Computed values

Crystal; Space group; Functional; Formation energy [eV per atom]
orthorhombic TaNb3W2Mo6; Immm; r²SCAN; -0.08
tetragonal DyYN2; P4/mmm; r²SCAN; -1.98
tetragonal FrK2Ga9; I-4m2; r²SCAN; -0.20
Hf5VSb2; I4/mcm; r²SCAN; -0.43
triclinic C8H6BrN3O2; P-1; r2SCAN+rVV10; -0.23
Y2Ni2GeSi; P-6m2; r²SCAN; -0.80
monoclinic Sn(OH)Br; C2/m; r2SCAN+rVV10; -1.08
orthorhombic Sr3Pd3Zn; Cmcm; r²SCAN; -0.61